Calculated properties

We ran r²SCAN on an interstitial O2 molecule in a-InZnO with In:Zn = 1:2 (at a site beside a void where it rests at charge 0 as a triplet O2 molecule, with O bonded to Zn at 2.17 Å, Zn at 2.43 Å, and O bonded to no metal) (remark: a learned potential made the glass; not checked against measurements, and a related check on crystals missed; one site in one model; in a larger cell the conduction band may take its electrons) and found that its effective electron correlation energy (U) is 0.75 eV.

When the gas-phase dissociative ionization e⁻ + TaEtCl2 → TaEtCl + Cl⁺ + 2 e⁻ is calculated with B2GP-PLYP-D3(BJ)//ωB97X-D3(BJ) (remark: not checked against measurements; a ground state's spin is unsure), the thermodynamic energy threshold E_thr at 0 K is 17.65 eV.

We ran r2SCAN+rVV10 on a surface O atom (bonded to H and Si, and to Hf of the adsorbate; 0.2 Å below the adsorbate-free surface's top heavy atom) beside the adsorbed product of the step O-Hf(MeCp)2(OMe)* + O3 → O-Hf(MeCp)(OMe)(MeCpO3)* (earlier: Hf(MeCp)2Me(OMe) binds at O-H and loses Me as CH4) on α-cristobalite SiO2(101) with 4.9 single silanols per nm² (coverage 0.61 per nm²) (remark: the product may have lower forms) and found that its bond distance R(O–H) is 0.97 Å, its bond distance R(O–Si) is 1.66 Å and its distance from surface O to the bonded Hf atom of the adsorbate is 2.68 Å.

When electron-impact cracking of SnFBr2 gas to SnBr2⁺ + F + 2e⁻ is calculated with ωB97M-V//ωB97X-D3(BJ) (remark: not checked against measurements), the thermodynamic energy threshold E_thr at 0 K is 12.48 eV.

We ran RPBE//rev-vdW-DF2 on the dissociation of adsorbed SiCl3N(CH3)2 into adsorbed N(CH3)2 and adsorbed SiCl3 on the Ru/Si-terminated (110) surface of CsCl-type RuSi (remark: not checked against measurements) and found that its reaction energy with each species adsorbed separately is -0.39 eV.

When the aqueous cleavage of the As-O bond of As(OH)2-OAs(OH)2 (a cluster model of the native oxide of a III-V compound of As) by HF with H3O⁺ (3 further explicit waters, etchant at 1 mol/L, its parts already together, direct path with no adduct) is calculated with ωB97M-V/SMD//B3LYP-D4 (remark: this method missed its lab check), the relative electronic energy of the pre-reactive complex (separated reactants set to zero) is -53.5 kJ/mol, the electronic energy of the transition state relative to the separated reactants (As-F forms, As-O breaks and 2 H transfers) is -6.3 kJ/mol and the product complex (PC) electronic energy relative to infinitely separated reactants is -74.7 kJ/mol.

When the complex formed by C replacing N and P replacing Si (C_{N}–P_{Si}) in beta-Si3N4 (charge +1, spin 1/2, on the N site with 3 Si at a mean 1.73 Å, about Cs symmetry) is calculated with r2SCAN on HSE06 geometries, the total spin population on the C atoms is 0.69 electrons, the total spin population on the N atoms is 0.26 electrons, the total spin population on the P atoms is 0.03 electrons and the total spin population on the Si atoms is 0.02 electrons.

When the surface reaction Al(CH3O)(CH3)2_ads → Al(CH3O)(CH3)_ads + CH3_ads on Al3Ta(110), Al termination is calculated with harmonic transition-state theory on RPBE//rev-vdW-DF2 (remark: only an estimate, as no saddle converged), the log10(k_f/s⁻¹) at 200 °C is 12.2, the log10(k_f/s⁻¹) at 300 °C is 12.4, the log10(k_f/s⁻¹) at 400 °C is 12.5, the log10 of the reverse rate coefficient in s⁻¹ per surface site at 300 °C, for unit coverages of the reacting species is 11.4 and the log10 of the reactive sticking coefficient at 300 °C is 0.0.

When the reaction O-H* + HfCl4 → O-HfCl3* + HCl at a full inhibitor layer of trimethoxy(propyl)silane (bound by Si(nPr)(OMe)3 + H* → SiC5H13O2* + CH4O; 2.0 per nm²), less one molecule per cell, on amorphous TiO2 surface with an OH density of 4.1 nm⁻² (1.46 nm² cell, gas at 10 Pa) is calculated with transition-state theory on rev-vdW-DF2//r2SCAN+rVV10 (remark: not checked against measurements; one patch of a glass that a learned potential made; with estimated vibrations), the Arrhenius desorption energy E_des of the gaseous product, T = 250 °C is 0.42 eV and the log10 of the desorption rate constant of the gaseous product in s⁻¹ at 250 °C is 11.7.

When migration of the Al interstitial in 4H-SiC (path: the lowest for long-range travel within one plane, charge +1) is calculated with PBEsol (remark: not checked against measurements), the E_m is 1.20 eV.

When the O vacancy (V_{O}) in α-Al2O3 (net spin 1 μB at charge -1 and 0 μB at charge -2) is calculated with r²SCAN (remark: one charge is never the lowest (negative U); one charge would lose its carrier to a band; such values missed their lab check), the E_rel (q = -1, from the q = -2 geometry) is 1.46 eV, the S_HR in charge state -1, from the geometry of charge state -2 is 27, the effective harmonic phonon energy of the q = -1 potential energy curve in the -1/-2 configuration coordinate diagram is 45 meV, the effective harmonic phonon energy of the q = -2 potential energy curve in the -1/-2 configuration coordinate diagram is 46 meV and the PL band width W(0 K) for hole capture by the -2 state is 0.71 eV.

When an O atom (bonded to 3 Ga; 2.29 Å from the defect) at an O vacancy holding two H (charge +2; as one H on metal and a hydroxyl; the missing O was bonded to 4 Ga; nearest metals Ga at 1.8 Å, Ga at 2.0 Å, Ga at 2.2 Å, Ga at 2.2 Å and Ga at 3.3 Å) in In-Ga-O in the amorphous phase (In:Ga at. ratio 1:2) is calculated with HSE06 on r2SCAN geometries (remark: such values missed their lab check; a learned potential made the glass), the nuclear quadrupole coupling constant C_Q of ¹⁷O is 5.33 MHz.

When H replacing As (H_{As}) in zinc-blende AlAs in #216 (charge +2, H relaxed off the site, no free-carrier scattering, 1e20 defects/cm³) is calculated with r2SCAN + T-matrix and Boltzmann transport (remark: this method missed its lab check on dopants that give free carriers), the ⟨τ_ph-def⁻¹⟩ at 0.5 THz (mass difference only) is 0.015 ns⁻¹, the ⟨τ_ph-def⁻¹⟩ at 1 THz (mass difference only) is 0.23 ns⁻¹, the ⟨τ_ph-def⁻¹⟩ at 1.5 THz (mass difference only) is 1.2 ns⁻¹, the ⟨τ_ph-def⁻¹⟩ at 2 THz (mass difference only) is 3.7 ns⁻¹, the ⟨τ_ph-def⁻¹⟩ at 3 THz (mass difference only) is 23 ns⁻¹ and the ⟨τ_ph-def⁻¹⟩ at 4 THz (mass difference only) is 70 ns⁻¹.

When an O atom (bonded to 1 Si at 1.58 Å and 1 In at 1.98 Å with an angle of 153°; 2.7 Å from the defect's centre; 1.2 Å into the amorphous SiO2 from the interface) at an O vacancy (charge 0; 1.3 Å into the amorphous InGaZnO4 from the interface) in a stack of bilayer of a-SiO2 on top of a-InGaZnO4 is calculated with PBEsol ΔSCF on HSE06 geometries (remark: atoms' shifts narrowly missed their lab check; one small model of the interface; includes a wider rearrangement of the stack; includes this model's interface dipole), the O 1s binding energy shift relative to the average inside the defect-free amorphous InGaZnO4 is 0.02 eV, the initial-state part of ΔE_B(O 1s) w.r.t. the mean E_B of interior sites in amorphous InGaZnO4 with the defect absent is -1.00 eV and the final-state contribution to the O 1s core-level shift relative to the mean line inside defect-free amorphous InGaZnO4 is 1.02 eV.

We ran RPBE on diffusion of the Al self-interstitial along the coincidence interface of Al3Sc(111) with O-terminated α-quartz SiO2(0001) (matched at 3:4 surface cells, rotated by 30°, SiO2 strained by 1.7% and 1.7%) (remark: the same calculation in r2SCAN missed its lab check; an idealized interface; a lower structure may exist) and found that its E_segr vs the same defect in bulk Al3Sc (<0 = bound) is -2.51 eV.

When the reaction [C2H3O2]* + Hf(NEtMe)4 → NEtMe* + [C2H3O2]Hf(NEtMe)3* (Hf(NEtMe)4 = tetrakis(ethylmethylamido)hafnium) at a full inhibitor layer of acetic acid (bound by AcOH + OH* → C2H3O2* + H2O; 6.7 per nm²), less one molecule per cell, on amorphous HfO2 surface with an OH density of 6.7 nm⁻² (1.19 nm² cell) is calculated with optB88-vdW//r2SCAN+rVV10 (remark: not checked against measurements; an unconfirmed saddle; crowded by its periodic images; one patch of a glass that a learned potential made), the activation barrier from the adsorbed state is 1.85 eV.

When the (100) surface of CuAl2 in I4/mcm (outer planes as cut: Cu2/Al2/Al2/Cu2 at depths of 0.0/1.0/2.1/3.0 Å, axes: 6.0 × 6.0 × 4.9 Å) is calculated with optB88-vdW//rev-vdW-DF2 (remark: not checked against measurements), the surface energy σ (at mid-range chemical potentials) is 1.61 J/m^2.

We ran r²SCAN on S_Ni at the (011) twin boundary of MnP-type NiSi (one solute atom per 0.66 nm²) (remark: not checked against measurements) and found that its Rice-Wang change in work of separation per solute atom, solute at its most stable site on either fracture surface (negative if embrittling) is -3.60 eV, its change in work of separation per unit area (solute at its most stable site on either fracture surface) is -0.87 J/m^2 and its fracture-surface segregation energy, lowest over the sites of both surfaces, relative to substitutional solute in bulk NiSi (negative = attractive) is -3.93 eV.

We ran transition-state theory on rev-vdW-DF2//r2SCAN+rVV10 (no better than guessing on published processes) on the initial uptake of (1-ethyl-1,4-cyclohexadiene)(ethylbenzene)ruthenium with no inhibitor on clean W(110) vs. amorphous SiO2 with 4.1 OH/nm² (precursor at 10 Pa) (remark: this method missed its lab check on sticking probabilities; first steps on ideal surfaces, not a film's selectivity; one patch of a glass that a learned potential made; the limits are for a further step that takes 1 s or no time; the reference surface relaxed to a lower form; the slab has a lower form; this approach missed its lab check on selectivity; uptake on SiO2 is rough; uptake on W(110) may be too high) and found that its lower bound on log10(r_uptake on W(110) / r_uptake on SiO2) at 150 °C is 0.5, its lower bound on log10(r_uptake on W(110) / r_uptake on SiO2) at 250 °C is 1.4, its lower bound on log10(r_uptake on W(110) / r_uptake on SiO2) at 350 °C is 2.1, its maximum log10 ratio of uptake rates, W(110) over SiO2, at 150 °C (upper bound) is 6.6, its maximum log10 ratio of uptake rates, W(110) over SiO2, at 250 °C (upper bound) is 9.2 and its maximum log10 ratio of uptake rates, W(110) over SiO2, at 350 °C (upper bound) is 9.3.

When the reactant complex of the gas-phase ligand exchange WO2Cl2 + AlI3 → WO2ClI + AlClI2 (singlet) is calculated with ωB97X-D3(BJ), the d(W–Cl) for the bond broken by the reaction is 2.26 Å, the tungsten-chlorine bond order from Mayer analysis for the bond that the reaction breaks is 1.13, the d(Al–I) for the bond broken by the reaction is 2.62 Å, the aluminum-iodine bond order from Mayer analysis for the bond that the reaction breaks is 0.63, the distance between the W and I atoms that become bonded in the reaction is 2.81 Å and the Mayer bond order of the W–I bond formed in the reaction is 0.68.

When missing oxygen atom in amorphous Ga-Zn oxide with an Ga-to-Zn atomic ratio of 1:1 (162-atom sample no. 6) is calculated with HSE06 + transition-state theory with r2SCAN prefactors (remark: a learned potential made the glass; not checked against measurements), the log10 of the defect diffusion coefficient in cm²/s at 100 °C, with the Fermi level at the CBM and trapping at charge 0 is -32.5, the log10 of the defect diffusion coefficient in cm²/s at 200 °C, with the Fermi level at the CBM and trapping at charge 0 is -25.9, the log10 of the defect diffusion coefficient in cm²/s at 300 °C, with the Fermi level at the CBM and trapping at charge 0 is -21.6 and the log10 of the defect diffusion coefficient in cm²/s at 400 °C, with the Fermi level at the CBM and trapping at charge 0 is -18.6.

We ran r2SCAN+rVV10 on the etch step F(g) → F (on the site's own Si), with the surface's Ge-Si (the named bond) parted (the first reaction of F• near the Si-Ge dimer bond of (*Ge)2(*GeF)SiF) on F-terminated Si0.5Ge0.5(100)-(2×1) surface with one F per dimer atom (at a site where one Si atom starts bonded to F at 1.59, Ge at 2.38, Ge at 2.39, Ge at 2.46 Å, 1.22 nm² cell) (remark: one random arrangement of the alloy) and found that its ΔE_ZPE for the reaction, from isolated reactants to product is 0.06 eV.

When Co replacing Ga (Co_{Ga}) in α-GaN is calculated with DD-RSH-CAM, the nearest-neighbour Co–N distance, charge state 0 is 1.94 Å, the Co displacement from the ideal lattice site, charge state 0 is 0.02 Å, the nearest-neighbour Co–N distance, charge state -1 is 2.02 Å and the Co displacement from the ideal lattice site, charge state -1 is 0.00 Å.

When an O atom (bonded to 3 Ga; 3.50 Å from the defect) at an O vacancy holding one H (charge +1; as H on metal; the missing O was bonded to 4 Ga; nearest metals Ga at 1.8 Å, Ga at 2.1 Å, Ga at 2.2 Å, Ga at 2.3 Å and Ga at 3.4 Å) in amorphous Ga2O3 is calculated with r²SCAN (remark: not checked against measurements; a learned potential made the glass; without the cell's charged background, about 0.2 eV higher per unit of positive charge; with the core hole its sign may differ), the O 1s binding energy shift in the initial-state approximation, relative to the O mean in the pristine film is 0.04 eV and the initial-state O 1s core-level shift (CLS) from the same atom's binding energy in the pristine structure is 0.13 eV.